Computed values

Compound & Case & Theory & Remark & Average bond length d_avg of surface O coordinated to 3 metal atoms [Å] & Mean QTAIM charge of surface O with 3 nearest-neighbour cations [e] & Average bond length d_avg of surface O coordinated to 4 metal atoms [Å] & Mean QTAIM charge of surface O with 4 nearest-neighbour cations [e] \\
\hline
freestanding Hf0.5Zr0.5O2 membrane with (101) faces and 2 cation layers, derived from the tetragonal P42/nmc polymorph & indexed on a 3.6 × 3.6 × 5.2 Å cell, Hf and Zr in alternate planes, in-plane lattice relaxed, with areas as cut, bare & r²SCAN+rVV10 & not checked against measurements; the film left that phase as it relaxed, and what it became depends on the search & 2.15 & -1.34 & 2.15 & -1.34 \\